{"compound": "Zr2Co2Ag", "space_group": "Immm", "system": "-1.5% biaxial strain in the (001) plane", "method": "r2SCAN", "remark": "without LO-TO splitting", "maximum zone-center phonon frequency (no LO-TO splitting) [cm-1]": 317}
{"compound": "Gd2La2ON3", "space_group": "Pm", "method": "SevenNet-l3i5 (machine-learned potential)", "remark": "without LO-TO splitting", "maximum zone-center phonon frequency (no LO-TO splitting) [cm-1]": 439}
{"compound": "Ti2Co", "space_group": "I4/mmm", "method": "r2SCAN", "remark": "without LO-TO splitting", "maximum zone-center phonon frequency (no LO-TO splitting) [cm-1]": 342}
{"compound": "BaSrAg2P2", "space_group": "P-3m1", "method": "PET-MAD-S 1.6 (machine-learned potential)", "remark": "without LO-TO splitting", "maximum zone-center phonon frequency (no LO-TO splitting) [cm-1]": 222}
{"compound": "GeSbF5", "space_group": "C2/c", "method": "r2SCAN", "remark": "without LO-TO splitting", "maximum zone-center phonon frequency (no LO-TO splitting) [cm-1]": 486}
{"compound": "PS2", "space_group": "C2", "method": "PET-OMat-S+D3(BJ) (machine-learned potential)", "remark": "without LO-TO splitting", "maximum zone-center phonon frequency (no LO-TO splitting) [cm-1]": 497}
{"compound": "HfFeNiSi2", "space_group": "I-4m2", "system": "-2.4% uniaxial strain along [001], other dimensions held", "method": "PBEsol", "remark": "without LO-TO splitting", "maximum zone-center phonon frequency (no LO-TO splitting) [cm-1]": 560}
{"compound": "Sr4GeS5", "space_group": "I4", "system": "at 4 GPa", "method": "HSE12s", "remark": "without LO-TO splitting", "maximum zone-center phonon frequency (no LO-TO splitting) [cm-1]": 277}
{"compound": "Cu2ZnSiS3Se", "space_group": "Cm", "method": "PET-MAD-S 1.6+D3(BJ) (machine-learned potential)", "remark": "without LO-TO splitting", "maximum zone-center phonon frequency (no LO-TO splitting) [cm-1]": 477}
{"compound": "KIrSe2", "space_group": "P-3m1", "method": "PBEsol", "remark": "without LO-TO splitting", "maximum zone-center phonon frequency (no LO-TO splitting) [cm-1]": 222}
{"compound": "Cu6InSn", "space_group": "P-6m2", "method": "PBEsol", "remark": "without LO-TO splitting", "maximum zone-center phonon frequency (no LO-TO splitting) [cm-1]": 227}
{"compound": "HfPtSSe3", "space_group": "P3m1", "system": "at 3 GPa", "method": "r2SCAN+D3(BJ)", "remark": "without LO-TO splitting", "maximum zone-center phonon frequency (no LO-TO splitting) [cm-1]": 313}